Calculations on CF4 adsorbed on hydroxylated monoclinic HfO2(001), with 7.6 bridging OH per nm² (coverage 0.95 per nm², intact) with ωB97M-V//r2SCAN+rVV10 (remark: not checked against measurements) yield an adsorption energy, defined as E(adsorbate/surface) − E(surface) − E(free adsorbate) of -0.31 eV.
With HSE06-D3//r2SCAN+rVV10, we obtain for NH2 adsorbed on GaN(0001), F-terminated at θ = 3/4 with respect to top Ga (intact molecule, surface coverage 0.95 nm^-2) (remark: not checked against measurements; the slab has an unscreened polarization field; a bond of the surface opens) an adsorption energy, defined as E(adsorbate/surface) − E(surface) − E(free adsorbate) of -2.04 eV.
Calculations on BF3 adsorbed on a free monolayer of WSe2 (coverage 0.66 per nm², intact) with HSE06-D3//r2SCAN+rVV10 (remark: not checked against measurements) yield an adsorption energy, defined as E(adsorbate/surface) − E(surface) − E(free adsorbate) of -0.27 eV.
Calculations on SiF2I2 adsorbed on the Si-terminated HfSi(210) surface (b < c < a) with optB88-vdW//rev-vdW-DF2 (remark: the same calculation in rev-vdW-DF2 missed its lab check; an adsorbate has partly split) yield an energy of adsorption (negative = exothermic) of -2.09 eV and an E_f (vs. HF(g), SiH4(g), HI(g), H2(g)) of -5.99 eV.
With RPBE//rev-vdW-DF2, we obtain for CH3OH on chd-precovered Ru(0001) (1.9 chd/nm²) (1.59 nm² cell, chd: 1,3-cyclohexadiene) (remark: the same calculation in rev-vdW-DF2 missed its lab check on clean surfaces) an energy of adsorption (negative = exothermic) of 0.11 eV.
Calculations on Si2H6 adsorbed on Si-terminated tetragonal MoSi2(112) precovered with 14.5 F per nm² (1.24 nm² cell) with optB88-vdW//rev-vdW-DF2 (remark: the same calculation in rev-vdW-DF2 missed its lab check on clean surfaces; the surface itself rearranges; the layer rearranges into a lower form than its reference; may include a further rebuilding of the surface) yield an energy of adsorption (negative = exothermic) of -0.62 eV and a weakening of adsorption relative to the clean surface (positive if weaker) of -0.16 eV.
With r2SCAN+rVV10, we obtain for phenol adsorbed on Si(111), with one H on each top Si atom (coverage 0.87 per nm², intact) (remark: not checked against measurements) an adsorption energy, defined as E(adsorbate/surface) − E(surface) − E(free adsorbate) of -0.37 eV.
Calculations on NiCp(NO) adsorbed on Si-terminated NiSi2(111) precovered with 7.8 Cl per nm² (A = 1.15 nm²) with r2SCAN+rVV10//rev-vdW-DF2 (remark: the same calculation in rev-vdW-DF2 missed its lab check on clean surfaces; an adsorbed state may be short-lived) yield an energy of adsorption (negative = exothermic) of -0.37 eV.
Calculations on CH3CH(CH3)OH adsorbed on a Rh(111) slab already carrying 2.5 Me-amd per nm² (1.57 nm² cell, Me-amd: N,N'-dimethylacetamidinate) with r2SCAN+rVV10//rev-vdW-DF2 (remark: the same calculation in rev-vdW-DF2 missed its lab check on clean surfaces; the slab's lower magnetic state isn't used) yield an energy of adsorption (negative = exothermic) of -0.94 eV.
With r2SCAN+rVV10//rev-vdW-DF2, we obtain for Ir(EtCp)(chd) adsorbed on Ir(100) (chd: 1,3-cyclohexadiene) (remark: the same calculation in rev-vdW-DF2 missed its lab check; an adsorbed state has a lower form, perhaps behind a barrier) an energy of adsorption (negative = exothermic) of -1.98 eV and a formation energy, ΔE_form, using solid Ir, CH4 gas and H2 gas as references of 13.92 eV.
Calculations on Mo(PF3)6 adsorbed on Mo(110) already carrying 4.6 H adatoms per square nanometre (A = 1.75 nm²) with optB88-vdW//rev-vdW-DF2 (remark: the same calculation in rev-vdW-DF2 missed its lab check on clean surfaces; a ligand is bound by another atom than usual) yield an energy of adsorption (negative = exothermic) of -0.91 eV.
With RPBE//rev-vdW-DF2, we obtain for CH3 adsorbed on Al/Ni-terminated NiAl(110) precovered with 1.2 iPr-dad per nm² (1.64 nm² cell, iPr-dad: 1,4-diisopropyl-1,4-diazabutadiene) (remark: the same calculation in rev-vdW-DF2 missed its lab check on clean surfaces) an energy of adsorption (negative = exothermic) of -1.00 eV.
Calculations on RhCl(CO)2 adsorbed on the CH3CH(CH2)CH3-precovered (3.0 nm⁻²), Al/Rh-terminated RhAl(110) surface (A = 1.01 nm²) with rev-vdW-DF2 (remark: this method missed its lab check on clean surfaces) yield an energy of adsorption (negative = exothermic) of -3.17 eV.
With RPBE//rev-vdW-DF2, we obtain for HCN adsorbed on Al-terminated Ni2Al3(10-11) (remark: the same calculation in rev-vdW-DF2 missed its lab check) an energy of adsorption (negative = exothermic) of -1.73 eV and a reaction energy to form it from the gases CH4, NH3 and H2 of 1.47 eV.